DFT results

## monoclinic Ba2GeAs2 (P21/c, no. 14)
phonons at Γ and the response to a field (r2SCAN+rVV10) results
zero-frequency dielectric constant ε(0) given to AMSET: 16.8
effective polar phonon energy: 18 meV

## AgZnGaS3 (I-42d), temperature: 600, bands: hse06, carriers: electrons, doping: 19
strained cells' stresses (r2SCAN) results
P-wave modulus (AMSET input): 108 GPa

## rhombohedral ordered InSb0.5P0.5 (R3m, no. 160)
DFT-r2SCAN results
ΔE_f: -0.25 eV/atom

## rhombohedral RbBe2(BO3)F2 (R32, no. 155)
BSE on r2SCAN results
linear dichroism at the Be 1s absorption edge: 7.17 Mb
BSE core-exciton binding energy of the first Be K-edge peak: -0.9 eV